Compound & Symmetry & Theory & Inverse range of the screening [Å⁻¹] \\
\hline
orthorhombic In(SH)S & Pmn2$_{1}$, No. 31 & a fit to the RPA's screening (on r2SCAN's bands) & 1.23 \\
rhombohedral Tl$_{3}$InCl$_{4}$ & R$\bar{3}$m, No. 166 & a fit to the RPA's screening (on r2SCAN's bands) & 1.21 \\
monoclinic Ga$_{2}$SnBr$_{4}$ & C2/m, No. 12 & a fit to the RPA's screening (on r2SCAN's bands) & 1.15 \\
hexagonal magnesium selenide & P6$_{3}$/mmc, No. 194 & a fit to the RPA's screening (on r2SCAN's bands) & 1.16 \\
tetragonal SnMoO$_{4}$ & I4$_{1}$/a, No. 88 & a fit to the RPA's screening (on r2SCAN's bands) & 1.31 \\
HgAlS2 & P-1 & a fit to the RPA's screening (on r2SCAN's bands) & 1.23 \\
hexagonal KSnSb & P6$_{3}$mc, No. 186 & a fit to the RPA's screening (on r2SCAN's bands) & 1.08 \\
tetragonal BaCdSiTe$_{4}$ & I$\bar{4}$, No. 82 & a fit to the RPA's screening (on r2SCAN's bands) & 1.15 \\
LiI & P63mc & a fit to the RPA's screening (on r2SCAN's bands) & 1.11 \\
RbAgSe & Cmcm & a fit to the RPA's screening (on r2SCAN's bands) & 1.18 \\
BaSeS2 & P-421m & a fit to the RPA's screening (on r2SCAN's bands) & 1.27 \\
Rb2Ga2As2O7 & P-3m1 & a fit to the RPA's screening (on r2SCAN's bands) & 1.29 \\
triclinic CsSb$_{3}$O$_{4}$I$_{2}$ & P1, No. 1 & a fit to the RPA's screening (on r2SCAN's bands) & 1.18 \\
Br2 Cs1 In1 S1 & Cmce & a fit to the RPA's screening (on r2SCAN's bands) & 1.18 \\
orthorhombic KAuS & Cmcm, No. 63 & a fit to the RPA's screening (on r2SCAN's bands) & 1.19 \\
tetragonal Cd$_{2}$PI & I$\bar{4}$2d, No. 122 & a fit to the RPA's screening (on r2SCAN's bands) & 1.15 \\
MgGa2Te4 & I-4 & a fit to the RPA's screening (on r2SCAN's bands) & 1.13 \\
K2VF7 & Cmme & a fit to the RPA's screening (on r2SCAN's bands) & 1.38 \\
anti-Ruddlesden-Popper Sr4P2O & I4/mmm & a fit to the RPA's screening (on r2SCAN's bands) & 1.21 \\
tetragonal CsPb$_{2}$Cl$_{5}$ & - & a fit to the RPA's screening (on r2SCAN's bands) & 1.22 \\
cubic lithium zinc nitride & F$\bar{4}$3m, No. 216 & a fit to the RPA's screening (on r2SCAN's bands) & 1.36 \\
rhombohedral Ba$_{2}$BiNbO$_{6}$ & R$\bar{3}$, No. 148 & a fit to the RPA's screening (on r2SCAN's bands) & 1.35 \\
omeiite (OsAs$_{2}$) & Pnnm, No. 58 & a fit to the RPA's screening (on r2SCAN's bands) & 1.42 \\
alpha-BaZn$_{2}$P$_{2}$ & - & a fit to the RPA's screening (on r2SCAN's bands) & 1.26 \\